Computed values

hexagonal Be3MgO4 in P6_3mc, no. 186 by PBEsol -> mean lattice thermal conductivity at 300 K 24.51 W/(m K), lattice thermal conductivity across the c axis at 300 K 18.45 W/(m K), lattice thermal conductivity along the c axis at 300 K 36.65 W/(m K), mean lattice thermal conductivity at 300 K with a single isotope of each element 24.88 W/(m K)
orthorhombic SO2 (sulfur(IV) oxide) in Pmc2_1, no. 26 by HSE06+D3(BJ) -> lowest optical phonon at the zone centre (negative if imaginary) 25.60 cm⁻¹
trigonal Ge2O6Zr in P-31m, no. 162 by PBEsol -> calculated smallest direct gap 3.718 eV
orthorhombic Al4As4InN in Imm2, no. 44 by PBEsol -> transverse speed of sound in a polycrystal 3.098 km/s, elastic Debye temperature 373.5 K
cubic GaSb (gallium antimonide) in Pa-3, no. 205 by r²SCAN+SOC -> density of states within about 0.4 eV of the Fermi level 0.139 states/eV per atom
ZrTiPbO2 in Cmcm by TM -> density of states within about 0.4 eV of the Fermi level 0.529 states/eV per atom, spin polarisation near the Fermi level 39.74 %, largest spin moment on one atom 0.718 μB
rhombohedral BrCaSeTl in R3m, no. 160 by HSE06 -> calculated smallest direct gap 3.228 eV
triclinic AsSScSe3 in P1, no. 1 by evGW0@r²SCAN -> calculated smallest direct gap 1.616 eV